The band of the C-H stretch of CH3 bonded to N (the highest in wavenumber of 3 such; one mode per cell) at the reacting site after the step SiMe3(NMe2) → SiMe3* + NMe2* on bare monoclinic HfO2(-111) (1.3 nm² cell) was studied in DFT-PBEsol (remark: not checked against measurements; the product may have lower forms), where its absolute IR intensity A per cell (E-field perpendicular to the surface) equals 0.0 km/mol.